DFT results

With HSE06, we obtain for In substituting for Si in Fe3Si in P63/mmc (16.7% In) a density of states within about 0.4 eV of the Fermi level of 0.358 states/eV per atom, a spin polarisation near the Fermi level of -30.67 %, a net spin moment of the cell of 50.82 μB and a largest spin moment on one atom of 3.013 μB. With r²SCAN+SOC, we obtain for neutral aluminum on the zirconium site (14-fold site) in Zr2Pd2Ag2InAl in No. 115 (32-atom cell) a density of states within about 0.4 eV of the Fermi level of 0.428 states/eV per atom. Calculations on TaTi15Ru12Cu4 in No. 69 with r²SCAN-L yield a density of states within about 0.4 eV of the Fermi level of 0.584 states/eV per atom. Calculations on YIr4Ge6 in I-42m with HSE06 yield a density of states within about 0.4 eV of the Fermi level of 0.210 states/eV per atom. With HSE06, we obtain for Ba2Mg4Sn3Bi in P-4m2 a density of states within about 0.4 eV of the Fermi level of 0.152 states/eV per atom. With HISS, we obtain for platinum incorporated on the gold sublattice in La2AuGe in No. 123 (1 in 8) (remark: doubtful: it relaxed to a cell whose proportions differ from the given one's by over 8%) a density of states within about 0.4 eV of the Fermi level of 0.560 states/eV per atom. Calculations on lithium incorporated on the magnesium sublattice (site 1 of 2) in ordered Ba2.5Sr0.5Mg2 in No. 123 (1 in 16) with PBEsol yield a density of states within about 0.4 eV of the Fermi level of 1.091 states/eV per atom. With PBEsol, we obtain for PdAu2Cu4Sn5 in No. 156 a density of states within about 0.4 eV of the Fermi level of 0.410 states/eV per atom. With PBEsol, we obtain for La3IrPt in No. 12 a density of states within about 0.4 eV of the Fermi level of 0.753 states/eV per atom. Calculations on a neutral silicon vacancy defect in YSc2RhAl3Si2 in No. 38 (36-atom cell) with r²SCAN+D3(BJ)+SOC yield a density of states within about 0.4 eV of the Fermi level of 0.363 states/eV per atom. With r²SCAN+SOC, we obtain for sulfur incorporated on the nitrogen sublattice in Nb2WCN2 in No. 187 (1 in 8) a density of states within about 0.4 eV of the Fermi level of 0.247 states/eV per atom. With r2SCAN, we obtain for platinum incorporated on the copper sublattice in NiAs-type SnCu (1 in 16) a density of states within about 0.4 eV of the Fermi level of 0.299 states/eV per atom. With MS0, we obtain for CrMoRu6 in No. 187 a density of states within about 0.4 eV of the Fermi level of 0.979 states/eV per atom and an energy of mixing from CrRu3 and MoRu3 in the P63/mmc structure of 19.36 meV/atom. Calculations on a neutral gallium vacancy defect in Hf5IrGa2 in No. 69 (32-atom cell) with SOGGA yield a density of states within about 0.4 eV of the Fermi level of 1.018 states/eV per atom. With PBEsol, we obtain for tantalum incorporated on the titanium sublattice in Ti2Rh5Si in No. 55 (12.5% Ta) a density of states within about 0.4 eV of the Fermi level of 0.376 states/eV per atom. With HISS, we obtain for bismuth incorporated on the silicon sublattice in β-ZrSi (1 in 12) a density of states within about 0.4 eV of the Fermi level of 0.313 states/eV per atom.